DFT results

Within r²SCAN, tetragonal Ca<sub>2</sub>InGaN<sub>2</sub> (space group P4mm) (external pressure of 3 GPa) is found to have a volume of 16.4 Å³ per atom.
monoclinic MgGaTlSe<sub>2</sub>Te<sub>2</sub> (space group C2) ([001]–[010] shear strain: +3%) was studied in HSE (remark: without LO-TO splitting), where its top optical phonon equals 258 cm⁻¹.
orthorhombic ordered Sr<sub>0.75</sub>Ca<sub>0.25</sub>Se (space group Cmmm) was studied in SCAN, where its calculated band gap equals 2.63 eV.
Within r2SCAN-L, Mg2CdZnTe4 (space group Amm2) is found to have a volume of 32.6 Å³ per atom.
Within HSE, trigonal SnTiS<sub>2</sub>Se<sub>2</sub> (space group P3m1) is found to have a calculated band gap of 0.74 eV.
Al3AsSb2 (space group Imm2) was studied in LDA, where its volume equals 26.2 Å³ per atom.
tetragonal TaAgZn<sub>2</sub> (space group P4mm) was studied in GGA-PBEsol, where its volume equals 15.3 Å³ per atom.
trigonal NiCu<sub>3</sub>In<sub>2</sub> (space group P-3m1) (-1.2% biaxial strain parallel to (10-10)) was studied in BLYP, where its density of states within about 0.2 eV of the Fermi level equals 0.341 states/eV per atom, its energy relative to the unstrained cell equals 1.813 meV/atom and its mean in-plane stress, positive in tension equals -0.855 GPa.
Within rVV10, monoclinic SnReS<sub>4</sub> (space group Cm) is found to have an energy of formation of -0.32 eV per atom.
tetragonal Sr<sub>2</sub>PtAuN (space group P4/mmm) was studied in r²SCAN, where its resistivity at 300 K equals 12.3 μΩ cm.
Within GGA-PBEsol, cubic Zr<sub>3</sub>ZnN (space group Pm-3m) (cell parameters taken from Ti<sub>3</sub>ZnN) is found to have a density of states within about 0.2 eV of the Fermi level of 0.460 states/eV per atom, a Drude plasma energy (mean over directions) of 4.342 eV and a resistivity times mean free path, ρλ (mean over directions) of 12.95 10⁻¹⁶ Ω m².
tetragonal Co<sub>2</sub>PdSi<sub>2</sub> (space group P4/mbm) was studied in HSE, where its volume equals 11.4 Å³ per atom.
MgZn3Se4 (space group P3m1) (on the lattice of MgZn3S4) was studied in HSE, where its calculated band gap equals 3.26 eV.
CaScZn4 (space group F-43m) (on the lattice of CaYZn4) was studied in AM05, where its density of states within about 0.2 eV of the Fermi level equals 0.531 states/eV per atom.
tetragonal Cs<sub>5</sub>AuCl<sub>4</sub> (space group I4/mmm) was studied in TASK, where its hole mass (harmonic mean over directions) equals 0.959 m_e.
Within HSEsol, MgCdZnSe3 (space group R3m) (on the lattice of MgCdZnS3) is found to have a calculated band gap of 2.50 eV.